First-principles data

Task: estimate the r2SCAN result for brittle cleavage along a (100) sheet of Sc solutes occupying Ti lattice sites in TiN (space group Fm-3m) (areal density of Sc 2.79 per nm² (1 every 4 planar primitive cells), neutral cell, cut across a 2.12 Å interlayer gap, mixed Ti/N termination on each face).
Answer: rigid separation energy (at a rigid opening of 2.2 Å) 3.177 J/m² and rigid separation energy (rigidly separated, far apart) 3.459 J/m²

Q: What does rev-vdW-DF2 give for the reaction Ir(C2H4)2(Cp)* → Ir(C2H4)2* + (Cp)* on Ir(111) precovered with 5.0 O per nm² (1.61 nm² cell) (remark: this method missed its lab check on clean surfaces' barriers; the clean surface's value is doubtful; the saddle is mainly another motion than the bond's breaking)?
A: The energy of the transition state less that on the clean surface, both relative to the gas is 0.48 eV.

Task: estimate the ωB97M-V/C-PCM//B3LYP-D4 result for the aqueous cleavage of the Sn-O bond of Sn(OH)3-OZn(OH)(H2O)2 (a cluster model of an oxide of In, Ga, Zn or Sn, such as IGZO or ITO) by H2O2 (keeping its O-O bond) (3 added explicit waters, c(etchant) = 1 mol/L, via initial addition of the new group to the metal) (remark: this method missed its lab check; includes the metal's uptake of water; the metal may hold too few waters; forms with a further bridge, which can be much lower, were left out).
Answer: Gibbs energy of the product complex relative to the separated reactants (25 °C) -76.4 kJ/mol

Task: estimate the harmonic transition-state theory on RPBE//rev-vdW-DF2 result for the reaction SiH2Cl2* → SiHCl2* + H* on Si-terminated IrSi(011) (axes b < a < c) precovered with 2.5 CH2CHCH2 per nm² (lateral cell area: 1.57 nm²).
Answer: log10 of the backward rate constant in s⁻¹ (300 °C, per site at unit coverages) -3.5 and log10 of the reaction probability per collision from the gas (300 °C, if the layer doesn't block it) -18.0

Task: estimate the r2SCAN result for substitutional N_Si near the interface of HfO2 with an Si(001) substrate (distance from interface 1 1.8 Å, within Si, upper (001) face adjoining HfO2) (remark: one site in one model; shallow levels aren't counted; includes a wider rearrangement of the stack).
Answer: stable charge across the gap of Si -1 e

Task: estimate the HSE06 on r2SCAN geometries result for a Ga atom (bonded to 6 O; to 4 O without the defect; 3.91 Å from the defect) at an O vacancy (charge +2; the missing O was bonded to 3 Ga; nearest metals Ga at 1.6 Å, Ga at 2.5 Å, Ga at 2.7 Å, Ga at 3.2 Å and Ga at 3.3 Å) in Ga2O3 (amorphous) (remark: such values missed their lab check; a learned potential made the glass).
Answer: quadrupole coupling C_Q of ⁷¹Ga 14.7 MHz

Q: What does rev-vdW-DF2 give for an ordered monolayer of the thiol C6HF5S (R-SH → RS* + ½ H2, R = pentafluorophenyl) on clean ruthenium (0001) surface (2-molecule cell, 3.17 molecules/nm²) (remark: a ring has leant over, and binds through its carbons)?
A: The mean number of bonds to the surface is 5 per molecule, the mean bond length from the molecule's C to the surface's Ru is 2.17 Å, the mean bond length from the molecule's S to the surface's Ru is 2.44 Å and the bond length from the molecule's F to the surface's Ru is 2.38 Å.

Task: estimate the r2SCAN result for V_Ga near the Al2SiO5/GaN(0001) interface (depth 3.5 Å in GaN, interface 1, Ga-polar (0001) surface of GaN facing Al2SiO5, 4 N first neighbours, Fermi level at GaN VBM, relative to α-Ga) (remark: one site in one model; the defect moves or rebonds away from this site; includes a wider rearrangement of the stack; not converged with the cell's size; not checked against measurements).
Answer: formation energy (charge +3) 3.55 eV and formation energy (charge +2) 4.49 eV

Q: What does rev-vdW-DF2 give for an ordered monolayer of the carboxylic acid C12H24O3 (R-COOH → RCOO* + H*, R = 11-hydroxyundecyl, H* on a surface anion) on bare AlN(10-10) (4.32 molecules per nm², 2 per cell)?
A: The number of gauche bonds in the tails is 0 per cell, the mean number of bonds to the surface is 1.5 per molecule and the mean bond length from the molecule's O to the surface's Al is 1.84 Å.

Q: What does vdW-DF2 give for SiHCl3 on clean Al(111) (coverage 0.91 per nm², reacted: split into SiHCl2 (on Al) and Cl (on Al), 1 Si-Cl bond opened) (remark: the same calculation in r2SCAN+rVV10 missed its lab check; other products may be lower)?
A: The reactive adsorption energy from the gas (negative if exothermic) is -1.07 eV.

Q: What does r2SCAN on HSE06 geometries give for an Y–Y defect pair (Y(Hf)–Y(Hf)) in HfSiO4 (space group I4_1/amd) (charge 0, spin 1, about C2h symmetry, nucleus: O with 1 Si at 1.60 Å and 2 Hf at 2.13 to 2.29 Å, 2.67 Å from the atom with the most spin, mean of 4 alike) (remark: the sign means little, as η is near 1)?
A: The quadrupole coupling eQVzz/h of ¹⁷O is 2.08 MHz.

Task: estimate the HSE06 on r2SCAN+rVV10 geometries result for Zn-substituted polar orthorhombic ZrO2 with Zn on 3.12% of cation sites and 1.56% of the O sites vacant to compensate it (film orientation (111), biaxial strain -2%, one Zr31ZnO63 SQS, switching path: uniform, polar ↔ spacer layer swap).
Answer: calculated band gap (at the transition state) 5.21 eV

Q: What does rev-vdW-DF2//r2SCAN+rVV10 give for the reaction OH* + NH3 → NH2* + H2O (surface group's replacement) on hydroxyl-covered (0001) face of hexagonal La2O3 with an areal density of 10.0 OH nm⁻² (lateral cell area of 1.20 nm²) (remark: not checked against measurements; the product isn't quite the equation's)?
A: The reaction energy (from the separated reactants to the separated products) is 1.54 eV, the reaction energy (from the separated reactants to the adsorbed products, before desorption) is 0.77 eV and the desorption energy of the gaseous product is 0.77 eV.

Task: estimate the rev-vdW-DF2 result for MoF6/N(CH3)2-covered tetragonal MoSi2(112) (Si-terminated, 3.2 N(CH3)2/nm²) (lateral cell area: 1.24 nm²).
Answer: net Bader charge on the adsorbate -1.77 e, work function change on adsorption 0.94 eV and highest harmonic wavenumber of the adsorbate 662 cm-1

Q: What does PBEsol ΔSCF on HSE06 geometries give for an O atom (bonded to 3 Al at 1.75 to 1.94 Å; 3.4 Å from the defect's centre; 5.0 Å into the amorphous Al2O3 from the interface at the C face (000-1) of 4H-SiC) at an O vacancy (charge 0; 5.3 Å into the amorphous Al2O3 from the interface at the C face (000-1) of 4H-SiC) in a stack of Al2O3 on 4H-SiC(0001) (remark: atoms' shifts narrowly missed their lab check; one small model of the interface)?
A: The core-level O 1s binding-energy shift (relative to the mean line inside the amorphous Al2O3 without the defect) is -0.73 eV, the initial-state part of the O 1s shift (relative to the mean line inside the amorphous Al2O3 without the defect) is -0.67 eV and the final-state (screening) part of the O 1s shift (relative to the mean line inside the amorphous Al2O3 without the defect) is -0.06 eV.

Q: What does r2SCAN molecular dynamics give for the recoil ejection of MgF from the surface of MgO(100) with each replaced O exchanged for 2 F, 5.7 per nm², starting from the bare surface (16.85 eV recoil along the outward surface normal applied to MgF as a unit, bridging ligands included, 1 Mg-O, 3 Mg-F and 2 F-Mg surface bonds, Mg 0.16 Å beneath the topmost atom, 1.41 nm² supercell, T = 0 K, single MD trajectory)?
A: The kinetic energy of the MgF along the normal (at 6.25 fs) is 15.95 eV, the kinetic energy of the MgF along the normal (at 12.56 fs) is 14.27 eV, the kinetic energy of the MgF along the normal (at 18.97 fs) is 12.29 eV, the kinetic energy of the MgF along the normal (at 25.47 fs) is 10.43 eV, the kinetic energy of the MgF along the normal (at 33.14 fs) is 8.66 eV and the kinetic energy of the MgF along the normal (at 41.96 fs) is 7.09 eV.

Task: estimate the r2SCAN+rVV10 result for the band of the symmetric Si-Cl stretch of Cl bonded to Si (one mode per cell) at the reacting site after the step O-SiMe3* + SiCl4 → O-SiCl3* + SiMe3Cl (earlier: SiMe3(NMe2) binds at O-H and loses NMe2 as HNMe2) on α-cristobalite SiO2(101) surface with 4.9 single silanol groups per nm² (A_cell = 1.6 nm²) (remark: not checked against measurements; the product may have lower forms; less sure, as it couples to atoms that were held).
Answer: infrared intensity (per cell, field normal to the surface) 33 km/mol

Q: What does optB88-vdW on rev-vdW-DF2 geometries give for an ordered monolayer of the amine C10H6F17N (R-NH2 → RNH2*, R = 1H,1H,2H,2H-perfluorodecyl) on clean copper (110) surface (2-molecule cell, 3.72 molecules/nm²) (remark: not checked against measurements; a thicker slab binds a little more weakly)?
A: The reaction energy per molecule (from the uncoated surface and the gas, negative if favourable) is -2.07 eV.

Q: What does ωB97M-V//ωB97X-D3(BJ) give for the gas-phase silylation Ta((CH3)3CN)(N(CH3)2)3 + SiH2Cl2 → Ta((CH3)3CN)(N(CH3)2)2(SiHCl2) + HN(CH3)2?
A: The Eckart tunneling factor at the highest transition state (100 °C) is 1.4, the Eckart tunneling factor at the highest transition state (200 °C) is 1.2, the Eckart tunneling factor at the highest transition state (300 °C) is 1.1 and the Eckart tunneling factor at the highest transition state (400 °C) is 1.1.

Task: estimate the LAK on r2SCAN geometries result for an In atom (bonded to 6 O; 3.77 Å from the defect) at an O vacancy (charge +2; the missing O was bonded to 4 In; nearest metals In at 2.4 Å, In at 2.4 Å, In at 2.5 Å, In at 2.6 Å and Zn at 3.7 Å) in amorphous In-Zn-O with In:Zn = 5:1 (remark: such values missed their lab check, which had only other elements; a learned potential made the glass; the sign means little, as η is near 1).
Answer: quadrupole coupling C_Q of ¹¹⁵In 220 MHz

Task: estimate the optB86b-vdW on r2SCAN geometries result for a substitutional Bi impurity at the Si site in TiSi2 (space group Cmcm) (most stable of the symmetry-inequivalent sites) (remark: not checked against measurements).
Answer: solution energy (against bulk Bi and bulk Si) 2.86 eV

Q: What does PBEsol on r2SCAN geometries give for a substitutional Zn impurity at the Ta site in Ta4N5 (space group I4/m) (Δμ_i ≤ 0 and vacancy E_f ≥ 0 as the only bounds on the rich limits, no limits from other compounds) (remark: not checked against measurements)?
A: The solution energy (Ta-rich, Zn from bulk Zn) is 3.29 eV and the solution energy (N-rich, Zn from bulk Zn) is 0.46 eV.

Task: estimate the r2SCAN result for an O atom (bonded to 1 In and 2 Ga; 2.78 Å from the defect) at an O vacancy holding one H (charge -1; as H on metal; the missing O was bonded to 1 In and 2 Ga; nearest metals Ga at 1.7 Å, In at 1.8 Å, Ga at 2.2 Å, Ga at 3.2 Å and Ga at 3.3 Å) in amorphous In-Ga-O with In:Ga = 1:5 (remark: not checked against measurements; a learned potential made the glass; metals trap two of the electrons, and in HSE06 such forms are almost never as stable as charge +1; without the cell's charged background, about 0.2 eV higher per unit of positive charge; with the core hole its sign may differ).
Answer: initial-state O 1s binding-energy shift (relative to its element's mean in the defect-free film) 0.58 eV and initial-state O 1s binding-energy shift (relative to the same atom without the defect) 0.03 eV

Q: What does B2GP-PLYP-D3(BJ)//ωB97X-D3(BJ) give for the gas-phase dissociative electron attachment e⁻ + W(CO)5(SMe2) → W(CO)4(SMe2)⁻ + CO (remark: not checked against measurements)?
A: The thermochemical threshold energy at 0 K is 0.50 eV.

Task: estimate the HSE06 result for a Ti–Cl defect pair (Ti(Si)–Cl(C)) in 4H-SiC (space group P6_3mc) (4H polytype, charge +2, spin 1/2, on the quasi-cubic site of C and the quasi-cubic site of Si, about Cs symmetry, nucleus: Ti with 4 C at 1.96 to 2.34 Å, 1 Cl at 2.42 Å and 1 Si at 2.62 Å, part of the defect and with the most spin).
Answer: net spin on the atom (in its Voronoi cell) 0.754 electrons, net s spin on the atom (in its PAW sphere) 0.005 electrons, net p spin on the atom (in its PAW sphere) 0.004 electrons and net d spin on the atom (in its PAW sphere) 0.697 electrons

Q: What does r2SCAN ΔSCF on r2SCAN+rVV10 geometries give for a C atom (bonded to 3 H and O; one of 4 alike) of intact adsorbed Ti(OMe)4 on uncovered (111) face of CoSi2 with a terminal silicon–cobalt–silicon trilayer (0.91 nm⁻² coverage) (remark: not checked against measurements)?
A: The core-level C 1s binding-energy shift (relative to C bonded to 3 H and O in gaseous Ti(OMe)4, after adding the adsorbate-free surface's work function) is -0.06 eV, the initial-state part of the C 1s shift (relative to C bonded to 3 H and O in gaseous Ti(OMe)4, after adding the adsorbate-free surface's work function) is 2.14 eV and the final-state (screening) part of the C 1s shift (relative to C bonded to 3 H and O in gaseous Ti(OMe)4, after adding the adsorbate-free surface's work function) is -2.20 eV.

Task: estimate the r2SCAN on HSE06 geometries result for C on O's site next to Ti on Hf's site in HfO2 (space group Pca21) (charge -1, spin 1/2, on the O site with 3 Hf at a mean 2.10 Å, about C1 symmetry, nucleus: O with 4 Hf at 2.13 to 2.25 Å, 2.86 Å from the atom with the most spin) (remark: this charge is never the stable one; the electron may be partly the host's own).
Answer: quadrupole coupling eQVzz/h of ¹⁷O -1.25 MHz and net spin on the atom (in its Voronoi cell) 0.023 electrons

Task: estimate the r2SCAN+rVV10 result for a C atom (in CH3; bonded to 3 H, and to In of the surface) of the adsorbed product of the step InMe3 → InMe2* + Me* on clean InP(110) surface (0.68 nm⁻² coverage) (remark: the product may have lower forms).
Answer: bond length C-H 1.09 Å, bond length C-In (to the surface) 2.17 Å and height above the adsorbate-free surface's top heavy atom 1.7 Å

Task: estimate the PBEsol result for an adsorbed Nb4 cluster on otherwise adsorbate-free wurtzite ZnO(10-10) (lowest total energy among the structures sampled, no cluster-surface reaction) (remark: the same calculation in r2SCAN+rVV10 missed its lab check; rests on an intact structure that is metastable against reacting with the surface; the flat form isn't level).
Answer: binding energy per atom against isolated adatoms (positive if bound) 1.70 eV, energy to detach one atom as an isolated adatom 1.39 eV and energy per atom relative to the bulk metal 2.08 eV

Task: estimate the HSE06 ΔSCF on r2SCAN+rVV10 geometries result for a surface Si atom (bonded to H and 3 Si; 0.2 Å below the adsorbate-free surface's top heavy atom) beside reacted SiH2(NHtBu)2 (split into C8H21N2Si (on Si) and H (on Si)) on bare Si(100) in the p(2×2) buckled-dimer reconstruction (0.42 nm⁻² coverage) (remark: its lab check passed, but had no case like this; other products may be lower).
Answer: core-level Si 2p3/2 binding energy (from the vacuum level of the adsorbate-free surface, calibrated to one measured line) 104.12 eV and core-level Si 2p3/2 binding-energy shift (relative to the substrate's own line) -0.17 eV

Q: What does r2SCAN-D4/SMD//B3LYP-D4 give for H3PO4(aq) + Cd(OH)(SH)(H2O)2(aq) → P(O)(OH)2(OCd(OH)(H2O)2)(aq) + H2S(aq) (1 M undissociated species in pure water, implicit solvent only) (remark: checked against only a few measurements)?
A: The Gibbs energy of reaction at 25 °C is -7.9 kJ/mol.

Q: What does r2SCAN give for heavily selenium-doped AlP (F-43m, 1.5×10²¹ dopant atoms/cm³ on 6.25% of the phosphorus sites) (neutral dopant in a -43m configuration, repeated periodically, cell clamped at the dopant-free r2SCAN lattice) (remark: not checked against measurements)?
A: The mean nearest-neighbor distance of Se is 2.525 Å, the displacement of Se from the lattice site is 0.00 Å and the mean nearest-neighbor distance of the replaced atom in the undoped host is 2.372 Å.